Calculated properties

CdCoO2 (space group R-3m) was studied in DFT-PBEsol, where its magnetic moment equals 0.76 μB/atom.

Within DFT-PBE, the (11-20) facet of Co1 Fe1 (space group P-6m2, hexagonal) (7.5 Å film) (remark: not the ground state) is found to have a magnetic moment of 2.29 μB/atom.

Within DFT-PBEsol, the (0 0 1) facet of manganosite (MnO) (13.3 Å film) (remark: not the ground state) is found to have a magnetic moment of 2.41 μB/atom.

Within DFT-PBEsol, the (1 1 0) facet of Fe3 Mn1 Ni1 Pt1 (space group P4mm, tetragonal) (5.4 Å film) is found to have a magnetic moment of 2.23 μB/atom.

A free-standing 2D crystal of Ce1 La1 Te6 (space group Amm2, orthorhombic) (1 layer) was studied in DFT (LDA), where its magnetic moment equals 0.06 μB/atom.

Ce1 Cu2 Ge2 (space group I4/mmm, tetragonal) was studied in DFT-PBEsol, where its magnetic moment equals 0.08 μB/atom.

Within DFT (LDA), B2 Co1 Fe1 Ni2 (space group Fmm2, orthorhombic) is found to have a magnetic moment of 0.42 μB/atom.

Within PW91, Fe2 Ni9 Pt1 (space group P-3m1, trigonal) is found to have a magnetic moment of 1.00 μB/atom.